DFT results

tetragonal La-Cu-Zn-Al compound La2Cu3Zn4Al (space group P-4m2, no. 115) by r2SCAN meta-GGA → density ρ 6.76 g/cm³
tetragonal La-Sc-Mg compound La5ScMg2 (space group I4/mmm, no. 139) by r2SCAN meta-GGA → density ρ 4.99 g/cm³
orthorhombic BaHo2CoO5 (barium holmium cobalt oxide) (space group Pnma, no. 62) by r²SCAN+U → density ρ 8.23 g/cm³
tetragonal Ti-Ru-Zn compound Ti4RuZn3 (space group P4/mmm, no. 123) by r2SCAN meta-GGA → density ρ 6.75 g/cm³
La2PdS3 (space group C2/c) by r²SCAN+rVV10 (remark: elastically unstable) → density ρ 5.29 g/cm³
tetragonal Fe2Si3 (iron silicide) (space group P-4c2, no. 116) by r2SCAN meta-GGA → density ρ 5.55 g/cm³
monoclinic Ba-Ca-Ni compound BaCaNi (space group P2_1/m, no. 11) by r²SCAN+rVV10 (remark: elastically unstable) → density ρ 3.79 g/cm³
BaPt2O4 (space group I41/a) by r2SCAN meta-GGA (remark: elastically unstable) → density ρ 9.50 g/cm³